First-principles data

dissociative electron capture by gaseous SiH<sub>4</sub> to give SiH<sub>3</sub>⁻ and atomic hydrogen was studied in CCSD(T)//ωB97X-D3(BJ) (remark: not checked against measurements), where its thermochemical threshold E<sub>th</sub>(0 K) equals 2.52 eV.
a vacancy of Zr in free-standing monolayer ZrNCl (β) was studied in HSE06 (remark: such values missed their lab check), where its (-/0) level relative to the valence band maximum equals 1.86 eV, its (-/0) level's depth below the conduction band minimum equals 1.03 eV, its (0/-1) charge transition level relative to the vacuum level equals -5.57 eV, its (2-/-) level relative to the valence band maximum equals 2.50 eV, its (2-/-) level's depth below the conduction band minimum equals 0.39 eV and its (-1/-2) charge transition level relative to the vacuum level equals -4.93 eV.
MoF<sub>6</sub>* on tetragonal MoSi<sub>2</sub>(110) (Mo/Si termination) was studied in detailed balance with unit sticking on rev-vdW-DF2 (remark: this method missed its lab check on binding energies), where its log10 of the thermal desorption rate constant k<sub>des</sub> in s⁻¹ at 200 °C equals -4.7, its log10 of the thermal desorption rate constant k<sub>des</sub> in s⁻¹ at 300 °C equals -1.2 and its log10 of the thermal desorption rate constant k<sub>des</sub> in s⁻¹ at 400 °C equals 1.2.
Within rev-vdW-DF2, atomic H adsorbed on Mo(110), with half a layer of O in threefold hollows (2×1) (coverage 0.89 per nm²) (remark: not checked against measurements) is found to have a binding energy to the surface (negative if bound) of -2.82 eV and a binding energy relative to ½ H<sub>2</sub> (negative = more stable than ½ H<sub>2</sub>) of -0.39 eV.
Within scalar-relativistic ωB97M-V, the Hf + Os system (two neutral atoms in free space) (lowest electronic state found, head-on collision, by centre-of-mass energy) (remark: not checked against measurements; lacks spin-orbit coupling, which matters here) is found to have a minimum internuclear distance at a collision energy of 1 eV of 1.714 Å, a minimum internuclear distance at a collision energy of 3 eV of 1.666 Å, a minimum internuclear distance at a collision energy of 10 eV of 1.557 Å, a minimum internuclear distance at a collision energy of 30 eV of 1.401 Å and a minimum internuclear distance at a collision energy of 100 eV of 1.186 Å.
Within ωB97M-V//ωB97X-D3(BJ), the gas-phase dissociation SnH2Me2⁻ → SnHMe2 + H⁻ (remark: not checked against measurements; the ion is at best metastable) is found to have a fragmentation energy at 0 K of 1.74 eV.
Within ωB97M-V//ωB97X-D3(BJ), the electron-induced heterolytic cleavage SiH<sub>2</sub>Br<sub>2</sub> → SiHBr<sub>2</sub>⁺ + H⁻ in the gas phase (remark: not checked against measurements) is found to have a thermochemical threshold E<sub>th</sub>(0 K) of 10.60 eV.
aniline adsorbed on Ge(100)-(2×1), with one Cl on each dimer atom (coverage 0.78 per nm², intact) was studied in r2SCAN+rVV10, where its closest bonding distance of adsorbate N to surface Ge equals 2.15 Å, its shortest N-H···Cl hydrogen bond length, from adsorbate H to acceptor Cl equals 2.41 Å, its largest adsorption-induced change in C-N bond length equals 0.055 Å, its largest adsorption-induced change in N-H bond length equals 0.017 Å and its largest Δr(C–C) upon adsorption equals -0.010 Å.
Within HSE06 (relaxed in HSE06), hydrogen interstitial defect in a-Ga-Zn-O, Ga/Zn = 1/2 (mean over samples, Fermi level at the conduction band minimum, against ½H2) (remark: a learned potential made the glass; the activation energy is too high, to judge by measurements) is found to have a sum of the lowest formation energy and the long-range migration barrier, charge +1 of 0.73 eV.
Within scalar-relativistic r2SCAN, the Mn + Xe system (two neutral atoms in free space) (lowest electronic state found) is found to have an energy of the HOMO with the atoms 3.5 Å apart of -4.26 eV and an energy of the HOMO with the atoms 3.75 Å apart of -4.38 eV.
Within r2SCAN, P substituting for Si in hafnon (HfSiO<sub>4</sub>) (charge -1, Cs symmetry, atom: the defect's P, with 3 O and 1 Si as neighbours) is found to have a largest principal self-force constant with all other atoms frozen of 60.5 eV/Å², a self-force constant along the middle principal axis with the rest of the lattice frozen of 38.9 eV/Å² and a lowest eigenvalue of the single-atom Hessian (all other atoms frozen) of 36.4 eV/Å².
Cl on Si sites of the (011) twin boundary in the C54 polymorph of TiSi<sub>2</sub> (0.88 solute atoms per nm², with a the shortest axis and c the longest) was studied in RPBE (remark: not checked against measurements), where its lowest segregation energy relative to the same kind of site in bulk TiSi<sub>2</sub> (negative if bound) equals -0.10 eV.
Within PBEsol on rescaled r2SCAN geometries, an unsupported 0.43-nm-thick nanosheet with (112) faces, made of tetragonal TaP (tantalum phosphide) (space group I4<sub>1</sub>md) (4 atomic layers, unlike faces with the top one Ta-terminated, 300 K, current along [11-1]) (remark: not checked against measurements; very sensitive to the Fermi level) is found to have a Sharvin conductance per width G<sub>Sh</sub>/W at a Fermi-level offset of -0.2 eV of 3.43 G₀/nm, a Sharvin conductance per width G<sub>Sh</sub>/W at a Fermi-level offset of -0.1 eV of 1.37 G₀/nm, a Sharvin conductance per width G<sub>Sh</sub>/W at a Fermi-level offset of +0.1 eV of 1.48 G₀/nm and a Sharvin conductance per width G<sub>Sh</sub>/W at a Fermi-level offset of +0.2 eV of 2.68 G₀/nm.
An interstitial B atom in baddeleyite-type HfO<sub>2</sub> (with the pure elements as reservoirs) was studied in r2SCAN with HSE06 band edges (remark: a lower state may be missing; not checked against measurements), where its formation energy with the Fermi level at midgap equals 0.66 eV and its preferred defect charge q with the electron chemical potential at mid-gap equals 3 e.
decomposition of surface-bound cyclo[C(C(CH)(CH<sub>3</sub>))CHCHC(CH<sub>2</sub>)CHCH] to adsorbed cyclo[C(C(C)(CH<sub>3</sub>))CHCHC(CH<sub>2</sub>)CHCH] and adsorbed H over Ru(10-11) was studied in harmonic transition-state theory on optB88-vdW//rev-vdW-DF2 (remark: the same calculation in rev-vdW-DF2 missed its lab check on barriers), where its 200 °C forward rate constant, log10(k/s⁻¹) equals 8.7, its 300 °C forward rate constant, log10(k/s⁻¹) equals 9.4, its 400 °C forward rate constant, log10(k/s⁻¹) equals 10.0 and its base-10 logarithm of the per-site reverse rate constant in s⁻¹ at 300 °C and unit coverages equals 6.7.
Within ωB97X-D3(BJ), gaseous PtCl(CO)2 (name: dicarbonylchloroplatinum) is found to have an energy of zero-point vibrations of 0.450 eV, a lowest harmonic frequency of 53 cm^-1 and a largest harmonic wavenumber of 2214 cm^-1.
Sc substituting for Ge in rhombohedral GeTe was studied in HSE06, where its shortest Sc–Te bond length, q = +1 equals 2.92 Å and its Δr(Sc) from the lattice site, q = +1 equals 0.35 Å.
Within PBEsol, the band of the O-H stretch of weakly hydrogen-bonded OH bonded to Si (one mode per cell) at the reacting site after the step O-HfCl3* + N2H4 → O-HfCl2(NHNH2)* + HCl (earlier: HfCl4 binds at O-H and loses Cl as HCl) on α-cristobalite SiO<sub>2</sub>(101) surface with 4.9 single silanol groups per nm² (1.6 nm² cell) (remark: not checked against measurements; the product may have lower forms; rough, from few k-points) is found to have an in-plane IR intensity per cell (x + y) of 260 km/mol.
the aqueous 1:1 reaction between [Hf(OH)<sub>6</sub>]²⁻ and neutral C<sub>2</sub>H<sub>2</sub>O<sub>4</sub> yielding [Hf(C<sub>2</sub>O<sub>4</sub>)(OH)<sub>4</sub>]²⁻ with loss of 2 H<sub>2</sub>O (ligand, in any protonation state: oxalate) was studied in LC-ωPBE-D3(BJ)/SMD//B3LYP-D4 with no outer waters (remark: not checked against measurements, and ωB97M-V/SMD's mean absolute error on binding constants is 8.1 log units), where its log_10 K (25 °C) equals 27.4.
Within r2SCAN+rVV10 on r2SCAN geometries, the recoil ejection of CH from the surface of 4H-SiC(000-1), with one H on each top C atom (kick along the outward normal to the group CH as a whole, which has 3 C-Si bonds to the surface and whose C lies 1.10 Å below the highest atom, 0.98 nm² cell at 0 K) (remark: not checked against measurements) is found to have a ΔE for removal of neutral CH to infinity (all atoms frozen) of 10.64 eV.
the Cd + Xe system (two neutral atoms in free space) (lowest electronic state found, relative to the separate atoms) was studied in scalar-relativistic ωB97M-V (remark: not checked against measurements), where its interatomic potential at 0.8 Å equals 740.0 eV, its interatomic potential at 0.9 Å equals 473.9 eV, its interatomic potential at 1 Å equals 301.6 eV, its interatomic potential at 1.1 Å equals 193.9 eV, its interatomic potential at 1.2 Å equals 127.0 eV and its interatomic potential at 1.3 Å equals 85.04 eV.
zinc blende GaN with Mg on 25% of the cation sites and Ta on 12.5% of the cation sites (stress-free, one quasi-random Ga30Mg12Ta6N48 cell) was studied in r2SCAN (remark: not checked against measurements), where its a lattice parameter equals 4.596 Å.
Within PBE0-D3(BJ), gaseous Hf(NEt2)(OMe)3 is found to have a d(Hf-N), centre to ligand of 2.045 Å, a d(Hf-O), centre to ligand of 1.922 Å, an IAO charge on the central Hf of 1.52 e and a q(Hf) of the central atom from Bader analysis of 2.63 e.
the insertion channel of the gas-phase SiF<sub>2</sub> + MoO<sub>2</sub>Cl<sub>2</sub> reaction leading to MoO<sub>2</sub>(SiClF<sub>2</sub>)Cl was studied in ωB97X-D3(BJ) (remark: a species has a lower, rearranged form), where its 298 K reaction entropy at 1 bar equals -152.9 J/(mol K) and its zero-point energy difference (products minus reactants) equals 6.5 kJ/mol.
Cu(C<sub>2</sub>H<sub>8</sub>N<sub>2</sub>)(H<sub>2</sub>O)+ + C<sub>2</sub>H<sub>8</sub>N<sub>2</sub> = Cu(C<sub>2</sub>H<sub>8</sub>N<sub>2</sub>)<sub>2</sub>+ + H<sub>2</sub>O (aqueous) (ligand, in any protonation state: ethylenediamine) was studied in DLPNO-CCSD(T)/CBS//B3LYP-D4 plus ωB97M-V/SMD solvation with no outer waters (remark: the same calculation in ωB97M-V/SMD missed its lab check; the method's mean absolute error on like measurements is 9.5 log units), where its binding constant expressed as log10 K at 25 °C equals 6.9.
Within DLPNO-CCSD(T)/CBS//B3LYP-D4 plus ωB97M-V/SMD solvation, the aqueous cleavage of the Al-O bond of [Al(H2O)5-OH2]³⁺ by water (3 further explicit waters, in pure water, water exchange) (remark: this method missed its lab check; continuum solvation is poor at so high a charge) is found to have a Gibbs free energy of the reactant complex relative to the separated reactants at 25 °C of -24.8 kJ/mol, a ΔG‡ (Al–O cleavage, 25 °C, vs. separated reactants) of 32.6 kJ/mol and a Gibbs free energy of the product complex relative to the separated reactants at 25 °C of -22.1 kJ/mol.
an MFM capacitor of tetragonal (P4mm) BaTiO<sub>3</sub> (001) with its Ir-terminated IrAl(001) top and bottom electrodes shorted (16 cation planes thick, ending in TiO2 below and BaO above, CsCl-type IrAl strained to fit the film, abrupt single-domain model, at the top electrode) was studied in PBEsol with a finer k-mesh on r2SCAN+rVV10 geometries (remark: the same calculation in r2SCAN+rVV10 missed its lab check; the electrode is strained by up to 6.2%; a band edge may be pinned at the Fermi level; carriers spilled into the film in r2SCAN+rVV10, so barriers and fields reflect a pinned band edge, not the interface; includes any change in the interface's bonding), where its electron barrier change ΔΦ<sub>n</sub> upon polarization switching (away from the electrode minus toward it) equals -0.79 eV.
Within r2SCAN+rVV10 with HSE06 band edges, Re substituting for In in zinc-blende InAs (remark: a charge may not be stable; this method missed its lab check) is found to have a highest stable charge state of 2 e.
the reaction NH* + O* → OH* + N* on Al-terminated Al<sub>3</sub>Ti(110) was studied in r2SCAN+rVV10//rev-vdW-DF2 (remark: the same calculation in rev-vdW-DF2 missed its lab check; the top lies below the separated reactants or products), where its energy barrier measured from the isolated adsorbed reactants equals 1.14 eV.
Within r2SCAN, an O atom (bonded to 2 In, 1 Ga and 1 Zn; 3.85 Å from the defect) at interstitial H (charge -1; as H on metal; nearest metals Zn at 1.7 Å, Ga at 1.7 Å, Zn at 2.9 Å, Zn at 3.0 Å and In at 3.3 Å) in amorphous indium gallium zinc oxide with an atomic ratio of In:Ga:Zn = 1:1:2 (remark: not checked against measurements; a learned potential made the glass; usually not the lowest form at this charge; includes a lasting rearrangement of the glass; without the cell's charged background, about 0.2 eV higher per unit of positive charge; with the core hole its sign may differ) is found to have an initial-state O 1s binding energy relative to the average for oxygen in the defect-free film of 0.22 eV and an O 1s binding energy shift in the initial-state approximation, relative to the same atom without the defect of -0.15 eV.
The band of the bend of OH bonded to two Sr and Ti (the lower in wavenumber of 2 such; 4 modes per cell) on hydroxylated tetragonal SrTiO3(001), SrO-ended, with 3.3 OH that bridge two Sr and 3.3 lattice OH per nm² (1.2 nm² cell) was studied in rev-vdW-DF2 (remark: not checked against measurements; the real surface's full reconstruction is left out), where its IR band intensity per simulation cell (electric field along the surface normal) equals 0.0 km/mol.
a tetragonal (P42/nmc) ZrO<sub>2</sub> supercell with 6.25 La atoms per 100 cation sites and 1.56 compensating vacancies per 100 O sites, with the dopants filling consecutive cation planes stacked along [001] of the polar phase (stress-free, Zr30La2O63 cell) was studied in LDA (remark: not checked against measurements), where its calculated band gap E<sub>g</sub> (counting any defect levels) equals 3.9 eV.